Computed values

Within SCAN+rVV10, the Ni₃Au₂CuSn₆ (11-20) surface in P-31m, #162 (10.6 Å thick) is found to have a vacuum work function of 4.55 eV.

Within DFT (PBEsol), Rh on the Zr site in Zr₂Si in I4/mcm, #140 (1/16 substitution) is found to have an electronic DOS in a window of about ±0.4 eV centered on the Fermi energy of 0.626 states/eV per atom.

Within hybrid DFT (HSE06), Cd on the Ag site (site 2 of 2) in LiAg₂SbSe₄ in I-4, #82 (1/8 substitution) is found to have a calculated energy separation between the highest filled and lowest empty states of 0.000 eV.

A neutral Ta-on-P antisite (site 2 of 2) in TaNbP2 in Pc (32-atom cell) was studied in hybrid DFT (HSE06), where its calculated energy separation between the highest filled and lowest empty states equals 0.000 eV.